DFT results

- 3R-niobium diselenide (space group No. 160), free-standing 2D crystal, 3 layers: DFT (PBEsol) N(E) within ~0.2 eV of E<sub>F</sub> 0.868 states/eV per atom
- MoGe<sub>2</sub> (molybdenum digermanide) (space group No. 62), (010) surface plane, 3.5 Å film: DFT (PBE) mean nearest-neighbour (NN) spacing 2.540 Å, height difference between the highest and lowest nuclei in the film 1.943 Å, minimum nearest-neighbour distance 2.536 Å